Relaxed structures from a DFT study of a free-standing 0.47 nm diameter [2-1-10] nanowire of Cu2Al3 (P-3m1); 5 atoms per repeat

They can include metastable forms, forms that only their symmetry keeps from distorting, and reference structures, such as a clean host or a free molecule. Many lattices were held, and may come from another functional.

A wire (3 Al and 2 Cu atoms), relaxed in PBEsol:
5
Lattice="4.0963 0 0 0 15 0 0 -7.5 12.9904" pbc="T F F"
Al 2.048 3.404 4.899
Cu 0 4.61 5.681
Al 0 2.429 6.391
Cu 2.048 3.839 7.25
Al 0 4.467 8.255

A wire (3 Al and 2 Cu atoms, spin-polarized), relaxed in r2SCAN:
5
Lattice="4.0963 0 0 0 15 0 0 -7.5 12.9904" pbc="T F F"
Al 2.048 3.371 4.881
Cu 0 4.613 5.693
Al 0 2.437 6.392
Cu 2.048 3.87 7.224
Al 0 4.459 8.286
